Simulation summary

* α-cristobalite SiO₂(101) with 4.9 Q³ silanols/nm², O atom (in C4H10AlO4; bonded to C and O; accepting an H bond from O) of the adsorbed product of the step O-AlMe(OiPr)* + O3 → O-Al(OiPr)(OOOMe)* (earlier: AlMe2(OiPr) monomer binds at O-H and loses Me as CH4), coverage 0.61 per nm²: PBEsol ΔSCF on r²SCAN+rVV10 geometries (remark: its lab check passed, but had no case like this; the product may have lower forms; less sure, as electrons probably drifted into a level that the hole pulls down) O 1s XPS binding energy referred to the vacuum level of the surface before adsorption and calibrated to a single measured peak 539.70 eV, O 1s relative binding energy (substrate line set to zero) 1.76 eV